At the HSE level, cubic Sr2TaMoO6 (space group Fm-3m) shows a sizes of the largest moments within atomic spheres (Mo) of 1.55 μB.

At the HSE level, monoclinic Ag(BF4)F (space group C2/c) shows a sizes of the largest moments within atomic spheres (Ag) of 0.59 μB.

According to HSE, EuFe2Br8 (space group C2/m) has a sizes of the largest moments within atomic spheres (Eu) of 6.84 μB, a sizes of the largest moments within atomic spheres (Fe) of 3.90 μB and a sizes of the largest moments within atomic spheres (Br) of 0.17 μB.

At the HSE level, KCu2MnCl8 (space group P-1) shows a sizes of the largest moments within atomic spheres (Mn) of 3.73 μB, a sizes of the largest moments within atomic spheres (Cu) of 0.68 μB and a sizes of the largest moments within atomic spheres (Cl) of 0.14 μB.